Calculated properties

Within DFT-r2SCAN, InPt4Gd (F-43m, No. 216) is found to have a wavelength at the reflectance minimum of 700 nm and a minimum reflectance of the dip of 53 %.

Ag3IrLa4 (P4/mmm, No. 123) was studied in DFT-r2SCAN, where its wavelength at the reflectance minimum equals 630 nm and its minimum reflectance of the dip equals 43 %.

Within DFT-r2SCAN, Ni4CuZn5 (P4/mmm) is found to have a wavelength at the reflectance minimum of 420 nm and a minimum reflectance of the dip of 35 %.

Rh5NbGe (P4/mmm, No. 123) was studied in DFT-r2SCAN, where its wavelength at the reflectance minimum equals 630 nm and its minimum reflectance of the dip equals 52 %.

InAuBa (P-62m, No. 189) was studied in DFT-r2SCAN, where its wavelength at the reflectance minimum equals 460 nm and its minimum reflectance of the dip equals 40 %.

YAsO (Imm2, No. 44) was studied in DFT-r2SCAN, where its wavelength at the reflectance minimum equals 420 nm and its minimum reflectance of the dip equals 35 %.

CuYAsO (P4/nmm, No. 129) was studied in DFT-r2SCAN, where its wavelength at the reflectance minimum equals 670 nm and its minimum reflectance of the dip equals 9 %.

Within DFT-r2SCAN, Ti3Zr3SiAs2 (P-62m, No. 189) is found to have a wavelength at the reflectance minimum of 440 nm and a minimum reflectance of the dip of 36 %.

Within DFT-r2SCAN, SrPd3Zn2 (P6/mmm) is found to have a wavelength at the reflectance minimum of 620 nm and a minimum reflectance of the dip of 56 %.

Within DFT-r2SCAN, Zr2NbAl (P4/mmm) is found to have a wavelength at the reflectance minimum of 610 nm and a minimum reflectance of the dip of 50 %.

Within DFT-r2SCAN, Au2PtCa4 (R-3m, No. 166) is found to have a wavelength at the reflectance minimum of 500 nm and a minimum reflectance of the dip of 23 %.

CeK2CsBr8 (P2/m, No. 10) was studied in r2SCAN+rVV10, where its wavelength at the reflectance minimum equals 470 nm and its minimum reflectance of the dip equals 7 %.

Ir5Sc6Ge (Immm, No. 71) was studied in DFT-r2SCAN, where its wavelength at the reflectance minimum equals 440 nm and its minimum reflectance of the dip equals 31 %.

Within DFT-r2SCAN, Co8Mo (I4/mmm, No. 139) is found to have a wavelength at the reflectance minimum of 520 nm and a minimum reflectance of the dip of 60 %.

Within DFT-r2SCAN, MgScLa2 (P4/mmm, No. 123) is found to have a wavelength at the reflectance minimum of 480 nm and a minimum reflectance of the dip of 53 %.

Within DFT-r2SCAN, Ca2PdCu3Sb4 (P-4m2) is found to have a wavelength at the reflectance minimum of 630 nm and a minimum reflectance of the dip of 36 %.

PtMo2C (P-3m1, No. 164) was studied in DFT-r2SCAN, where its wavelength at the reflectance minimum equals 450 nm and its minimum reflectance of the dip equals 49 %.

YCu2Al (Fm-3m) was studied in DFT-r2SCAN, where its wavelength at the reflectance minimum equals 560 nm and its minimum reflectance of the dip equals 44 %.

Within DFT-r2SCAN, Mg4In3Al (P4/mmm) is found to have a wavelength at the reflectance minimum of 670 nm and a minimum reflectance of the dip of 72 %.

Within DFT-r2SCAN, Zn2Y2Te (R-3m, No. 166) is found to have a wavelength at the reflectance minimum of 550 nm and a minimum reflectance of the dip of 28 %.

Zn3LaSr2 (Cmmm, No. 65) was studied in DFT-r2SCAN, where its wavelength at the reflectance minimum equals 610 nm and its minimum reflectance of the dip equals 59 %.

Pd5Mg4Sb4 (R3m, No. 160) was studied in DFT-r2SCAN, where its wavelength at the reflectance minimum equals 580 nm and its minimum reflectance of the dip equals 14 %.

Within DFT-r2SCAN, ScCu5Au6 (Cmmm) is found to have a wavelength at the reflectance minimum of 500 nm and a minimum reflectance of the dip of 55 %.

Within r2SCAN+rVV10, Tl2Rb2Te2S (C2/m, No. 12) is found to have a wavelength at the reflectance minimum of 490 nm and a minimum reflectance of the dip of 20 %.

PtRhSc2 (Fm-3m, No. 225) was studied in DFT-r2SCAN, where its wavelength at the reflectance minimum equals 480 nm and its minimum reflectance of the dip equals 23 %.

Zn3AuY2 (Fmmm, No. 69) was studied in DFT-r2SCAN, where its wavelength at the reflectance minimum equals 420 nm and its minimum reflectance of the dip equals 30 %.

Within DFT-r2SCAN, Cu2PdY3 (Cmmm, No. 65) is found to have a wavelength at the reflectance minimum of 410 nm and a minimum reflectance of the dip of 28 %.

Within DFT-r2SCAN, NiCo2Fe (P4/mmm, No. 123) is found to have a wavelength at the reflectance minimum of 440 nm and a minimum reflectance of the dip of 56 %.

Within DFT-r2SCAN, Mg3Ni2PtIn3 (P-62m) is found to have a wavelength at the reflectance minimum of 500 nm and a minimum reflectance of the dip of 53 %.

Within DFT-r2SCAN, Ga2ZnNi2 (P-3m1, No. 164) is found to have a wavelength at the reflectance minimum of 570 nm and a minimum reflectance of the dip of 40 %.

InCo2CrC (P4/mmm, No. 123) was studied in DFT-r2SCAN, where its wavelength at the reflectance minimum equals 410 nm and its minimum reflectance of the dip equals 34 %.

Within DFT-r2SCAN, Mg2Ca6N (Fm-3m, No. 225) is found to have a wavelength at the reflectance minimum of 420 nm and a minimum reflectance of the dip of 44 %.